Simulation summary

## NiRu(110) surface [P4/mmm], 7.2 Å slab
r2SCAN results
remark: doubtful: it includes the strain energy of another functional's geometry
specific surface energy: 2.8 J/m^2

## ordered Zr0.5Ti0.5O2(100) surface [P21], 9.9 Å slab
PBE+U results
specific surface energy: 1.2 J/m^2

## Al4PAsSb2 [Cm], (010) surface, 10.4 Å film
r2SCAN results
specific surface energy: 0.7 J/m^2

## PbSnSTe(11-20) surface [R3m], 4.4 Å slab
PBE results
specific surface energy: 0.1 J/m^2

## CaCo2P2(100) surface [I4/mmm], 3.8 Å slab
LDA results
specific surface energy: 1.8 J/m^2

## Ta3CN2(010) surface [Amm2], 13.7 Å slab
PET-MAD-S 1.6 (machine-learned potential) results
specific surface energy: 3.1 J/m^2

## ordered GaP0.2As0.8(11-20) surface [R3m], 6.0 Å slab
r2SCAN results
remark: doubtful: it includes the strain energy of another functional's geometry
specific surface energy: 0.8 J/m^2

## ordered Ta0.5Nb0.5Se4(100) surface [P422], 6.0 Å slab
PET-OMAD-S (machine-learned potential) results
specific surface energy: 0.1 J/m^2